Q: What does DFT-r2SCAN give for HfZr5P2As2 in Cm?
A: The mean distance from Hf to its 4 nearest neighbours is 2.693 Å and the mean distance from Zr to its 4 nearest neighbours is 2.660 Å.

Q: What does DFT-PBEsol give for Hf5Zr7Fe2Ni2 in C2?
A: The mean distance from Hf to its 4 nearest neighbours is 2.996 Å and the mean distance from Zr to its 4 nearest neighbours is 2.741 Å.